Computed values

HSE12s predicts that the (110) facet of Co-Pt-Cu-Al compound CoPtCuAl5 [P4mm] (10.0 Å film) (remark: doubtful) has a work function of 4.67 eV.